Calculated properties

| Compound | Case | Functional | Remark | Result |
|---|---|---|---|---|
| AlCl3 adsorbed on Al-terminated γ-TiAl(110) precovered with 7.3 Br per nm² | 1.37 nm² cell | rev-vdW-DF2 | the surface itself rearranges; an adsorbed state may be short-lived; the layer has a lower arrangement that the search missed; may include a further rebuilding of the surface | shortest Cl–Al bond length between adsorbate and surface 2.42 angstrom; d$_{max}$(Al-Cl) within the adsorbate 2.24 angstrom |
| AlH(CH3)2Cl adsorbed on Al/Cu-terminated η2-CuAl(001) (axes b < c < a) | - | rev-vdW-DF2 | - | shortest Cl–Al bond length between adsorbate and surface 2.36 angstrom; shortest H–Al bond length between adsorbate and surface 1.70 angstrom; aluminum–carbon bond length in the adsorbate 1.96 angstrom; aluminum–chlorine bond length in the adsorbate 2.33 angstrom; aluminum–hydrogen bond length in the adsorbate 1.70 angstrom |
| atomic Cl adsorbed on Al-terminated θ-CuAl2(001) precovered with 5.5 Cu per nm² | 1.46 nm² cell | rev-vdW-DF2 | the layer has a lower arrangement that the search missed | shortest Cl–Al bond length between adsorbate and surface 2.15 angstrom |